Calculated properties

DFT-LDA run on 8-formula-unit perovskite BaTiO3 cell containing 1 Zn in place of Ti and 1 vacant O site, most favorable arrangement found, cell and ions relaxed, space group Cm (No. 8), referred to pseudo-cubic axes a ≤ b ≤ c (remark: not checked against measurements; the cell is polar, so this may be a frozen ferroelectric's response; includes local shifts around the defects) finished: P_ion (formal charges) = 7.7 μC cm⁻²
DFT-LDA run on a (110) superlattice of perovskite SrTiO3 and SrHfO3, 1 and 3 cation planes in turn, stress-free, space group P21, pseudocubic axes a ≤ b (remark: not checked against measurements; the cell is polar, so this may be a frozen ferroelectric's response; omits the quantum motion that keeps real SrTiO3 non-polar) finished: P_ion (formal charges) = 6.9 μC cm⁻²
DFT-LDA run on 8-formula-unit SrTiO3 perovskite supercell with 6 Ba substituted for Sr and 6 Hf for Ti, solid solution modeled by a single SQS, zero applied stress, Cm space group, a ≤ b ≤ c in pseudocubic notation (remark: not checked against measurements; the cell is polar, so this may be a frozen ferroelectric's response; omits the quantum motion that keeps real SrTiO3 non-polar; includes local shifts around the defects) finished: P_ion (formal charges) = 7.3 μC cm⁻²
GGA-PBEsol run on perovskite CaTiO3 with 1 Sr for Ca and 1 Zr for Ti in 8 formula units, one quasi-random cell, stress-free, space group P1, pseudocubic axes a ≤ b ≤ c (remark: not checked against measurements; the perovskite cell's tilts and polarity may come from its cation order; the cell is polar, so this may be a frozen ferroelectric's response; includes local shifts around the defects) finished: P_ion (formal charges) = 8.4 μC cm⁻²
GGA-PBEsol run on (Al, Mo) co-doped rutile TiO2 with 2 Al and 1 Mo on Ti sites in 16 formula units, lowest-energy configuration found, relaxed to zero stress, space group Cm, parent rutile axes with a ≤ b (remark: not checked against measurements; functionals disagree on whether it's polar; the cell is polar, so this may be a frozen ferroelectric's response; undoped rutile TiO2 comes out much too soft; includes local shifts around the defects) finished: P_ion (formal charges) = 7.3 μC cm⁻²
DFT-LDA run on perovskite CaTiO3 with 1 In for Ti and 1 Nb for Ti in 8 formula units, lowest arrangement found, stress-free, space group P1, pseudocubic axes a ≤ b ≤ c (remark: not checked against measurements; the cell is polar, so this may be a frozen ferroelectric's response; includes local shifts around the defects) finished: P_ion (formal charges) = 5.9 μC cm⁻²
DFT-LDA run on rutile TiO2 with 2 Sc for Ti and 1 O vacancy in 8 formula units, lowest arrangement found, (101) film clamped to the lattice of SnO2, space group P1, the ideal rutile cell's axes (remark: not checked against measurements; the film keeps a shear from its dopants' order; undoped rutile TiO2 comes out much too soft; includes local shifts around the defects) finished: P_ion (formal charges) = 7.4 μC cm⁻²
GGA-PBEsol run on (La, Sb) co-doped rutile TiO2 with 1 La and 1 Sb on Ti sites in 16 formula units, lowest-energy arrangement identified, zero stress, space group P1, ideal rutile cell setting with a ≤ b (remark: not checked against measurements; the rutile cell is partly reconstructed; the rutile cell can't hold a distortion that may lower it; the cell is polar, so this may be a frozen ferroelectric's response; undoped rutile TiO2 comes out much too soft; includes local shifts around the defects) finished: P_ion (formal charges) = 15.6 μC cm⁻²
GGA-PBEsol run on rutile TiO2 with 4 interstitial H and 1 Ti vacancy in 16 formula units, lowest-energy arrangement identified, zero stress, space group P1, ideal rutile cell setting with a ≤ b (remark: not checked against measurements; the rutile cell can't hold a distortion that may lower it; the cell is polar, so this may be a frozen ferroelectric's response; undoped rutile TiO2 comes out much too soft; includes local shifts around the defects) finished: P_ion (formal charges) = 8.5 μC cm⁻²
DFT-LDA run on 8-formula-unit perovskite SrZrO3 cell containing 2 Ta in place of Zr and 1 vacant Sr site, zero-stress geometry in P1, lowest-energy atomic arrangement found, axes chosen so that a_pc ≤ b_pc ≤ c_pc (remark: not checked against measurements; the cell is polar, so this may be a frozen ferroelectric's response; includes local shifts around the defects) finished: P_ion (formal charges) = 4.6 μC cm⁻²
r²SCAN+rVV10 run on Nd-doped rutile TiO2 with 1 Nd replacing Ti and 1 interstitial H per 16 formula units, lowest-energy arrangement identified, zero stress, space group P1, ideal rutile cell setting with a ≤ b (remark: not checked against measurements; the rutile cell is partly reconstructed; the rutile cell can't hold a distortion that may lower it; the cell is polar, so this may be a frozen ferroelectric's response; undoped rutile TiO2 comes out much too soft; includes local shifts around the defects) finished: P_ion (formal charges) = 11.0 μC cm⁻²
r²SCAN+rVV10 run on anatase TiO2 co-doped with 1 Y and 1 P on Ti sites per 16 formula units, most stable configuration found, fully relaxed, Pm symmetry, ideal anatase axes, a ≤ b (remark: not checked against measurements; the cell is polar, so this may be a frozen ferroelectric's response; includes local shifts around the defects) finished: P_ion (formal charges) = 6.3 μC cm⁻²